Calculated properties

Compound, Symmetry, Case, Functional, Remark, Result
RuFe, "Cm, No. 8", -, PBE+rVV10L, doubtful, calculated VBM–CBM gap 0.00 eV
ZrTe2, -, "sheet, +1.5% biaxial strain in its plane", GGA-PBE, -, ⟨dNN⟩ 2.926 Å; thickness d from the bottommost to the topmost atom 3.535 Å; distance from zirconium to the closest atom in its first coordination shell 2.926 Å; first-shell Zr bond distance (max.) 2.926 Å
CSi7, "R3, No. 146", -, GGA-PBEsol, -, volume 15.6 Å³ per atom
Ga2Se2Te, -, sheet, DFT-LDA, -, ⟨dNN⟩ 2.577 Å; thickness d from the bottommost to the topmost atom 6.320 Å; unit-cell edge length a 3.679 Å; average distance from the Ga site to its 6 nearest neighbors 2.654 Å
In2HfZrSi2, "P-3m1, No. 164", -, GGA-PBE, -, E_f 0.02 eV/atom
Nb2TeC, Imm2, -, SevenNet-0 (machine-learned potential), doubtful: it relaxed to a cell whose proportions differ from the given one's by over 8%, volume 16.9 Å³ per atom
ZrGeSi2O8, "Imm2, No. 44", -, MACE-MPA-0 (machine-learned potential), without LO-TO splitting, top zone-centre optical mode 887 1/cm
rocksalt MgSe, "Fm-3m, No. 225", +1.5% uniaxial strain along [110], GGA-PBE, -, static dielectric constant 20.7